{"formula": "amorphous-phase InGaZnO4", "case": "In atom (bonded to 5 O; 3.65 Å from the defect) at an O vacancy (charge 0; the missing O was bonded to 1 In, 1 Ga and 2 Zn; nearest metals In at 1.7 Å, Zn at 1.9 Å, Zn at 2.1 Å, Ga at 2.6 Å and In at 3.3 Å)", "xc": "DFT-r2SCAN", "remark": "such values missed their lab check, which had only other elements; a learned potential made the glass", "¹¹⁵In quadrupole coupling C_Q (eQV_zz/h) [MHz]": 172, "asymmetry parameter of the nuclear quadrupole interaction": 0.76}